[HSE06] intermetallic YRh2Bi2 (010) surface (space group #59), 9.5 Å film: density of states within about 0.2 eV of the Fermi level = 0.385 states/eV per atom